Calculated properties

Crystal & Symmetry & System & Theory & Remark & Result \\
\hline
aqueous SiF$_3$-OSi(OH)F$_2$ + F⁻ reaction (Si–O cleavage, SiO$_2$ cluster model) & - & 3 further explicit waters, etchant at 1 mol/L, associative path & ωB97M-V/SMD//B3LYP-D4 & this method missed its lab check; no saddle was found, so a constrained structure stands in for it & Gibbs energy of the first transition state relative to the separated reactants (Si-O forms and 2 H transfers, 25 °C) 12.3 kJ/mol \\
O-vacancy defect in a-In-Ga-Zn-O of metal composition In:Ga:Zn = 3:2:1 (atomic) & - & mean over sites & HSE06 & a learned potential made the glass; probably too shallow; leaves out levels buried in the valence band, so may be too shallow; some of its traps are shallow in r2SCAN, and may ionise in a larger cell & filled Kohn-Sham defect level relative to the conduction band minimum (charge 0) -1.08 eV \\
gas-phase dissociative ionization e⁻ + TiCpH2 → TiH2 + Cp⁺ + 2 e⁻ & - & - & ωB97M-V//ωB97X-D3(BJ) & not checked against measurements; unsure, as CCSD(T) disagrees & thermochemical threshold energy at 0 K 12.36 eV \\
reaction TiF4(g) + 3 SiCl4(g) + 6 H2(g) → TiSi2(s) + SiF4(g) + 12 HCl(g) & - & - & optB88-vdW//rev-vdW-DF2 & this method missed its lab check, putting depositions too far uphill & electronic reaction energy 8.71 eV; reaction free energy with each gas at 1 bar (200 °C) 6.49 eV; reaction free energy with each gas at 1 bar (300 °C) 6.02 eV; reaction free energy with each gas at 1 bar (400 °C) 5.55 eV \\
β-Si3N4 & P63/m & Au on Si's site, charge -2, spin 1/2, about C1 symmetry & r2SCAN on HSE06 geometries & - & net spin on all the Au atoms 0.45 electrons; net spin on all the N atoms 0.51 electrons; net spin on all the Si atoms 0.04 electrons \\
*Ni(CH$_2$CHCH$_2$)$_2$ + *O → *Ni(CH$_2$CHCH$_2$)(CH$_2$CHCH) + *OH on Ni(111) & - & - & RPBE//rev-vdW-DF2 & this method puts whole depositions too far uphill & reaction energy (each species adsorbed separately) -0.43 eV \\
gas-phase reaction SiF(CH3)3 → SiF(CH2)(CH3)2 + H & - & - & a collision-limit estimate on ωB97M(2)//PBE0-D3(BJ) with Lindemann falloff & not checked against measurements & log10 of an upper bound on the rate constant in s⁻¹ (300 °C, in 100 Pa of N2) -21.4 \\
H-terminated Si(001)-(2×1) under −1.5% in-plane strain & - & reaction Si2H6(g) + H* → SiH3* + SiH4(g) (exchange with a surface group; the molecule's Si atom gives one of its own H atoms to the leaving group, and takes the surface's) at a surface Si atom, 2.29 nm² cell & rev-vdW-DF2//r2SCAN+rVV10 & not checked against measurements & adsorption energy before reaction (negative if bound) -0.33 eV; reaction energy (from the separated reactants to the separated products) -0.32 eV; reaction energy (from the separated reactants to the adsorbed products, before desorption) -0.46 eV; desorption energy of the gaseous product 0.14 eV \\